- GeHf3O [Cmcm, orthorhombic]: DFT-LDA average DOS within approximately ±0.2 eV of the Fermi level 0.309 states/eV per atom
- MnFe [P-6m2], P-6m2 order with 56% unlike pairs: HSE06 hybrid DFT (remark: doubtful: it includes the strain energy of another functional's geometry) ΔE relative to the P-3m1 configuration 26.99 meV/atom
- IrCu4Ag [P3m1], +3% uniaxial strain along [11-20], other dimensions held: HSE06 hybrid DFT (remark: doubtful: the average over energy may be far from the value at the Fermi level itself, and can even change the other way) average DOS within approximately ±0.2 eV of the Fermi level 0.391 states/eV per atom
- Co4PdPt3 [Cm], +0.75% shear strain between [100] and [010]: PET-OMat-S (machine-learned potential) shear stress component 0.521 GPa
- TaIr5 [C2/m]: BLYP average DOS within approximately ±0.2 eV of the Fermi level 0.950 states/eV per atom
- Ba3Mg4Sr [P4/mmm, tetragonal]: SevenNet-l3i5 (machine-learned potential) K0 16 GPa
- CaN4SrTi2 [P4mm, tetragonal]: DFT (PBEsol) volume 14 Å³ per atom
- C2SiTi [P63mc, hexagonal]: DFT-LDA (remark: doubtful) mh* (harmonic average over directions) 1.540 m₀